First-principles data

[r2SCAN] SrMg11Zn in C2/m: mean Bader atomic volume of strontium = 22.7 Å³, mean Bader atomic volume of magnesium = 17.7 Å³, mean Bader atomic volume of zinc = 59.0 Å³